Computed values

Compound & Symmetry & Case & Functional & Result \\
\hline
NbMo7 & Im-3m & - & PBE & volume 16.0 Å³ per atom \\
Si3GeN4SeO & P1 & +1.5% biaxial strain in the (100) plane & PBE0@PBE & calculated smallest direct gap 5.702 eV \\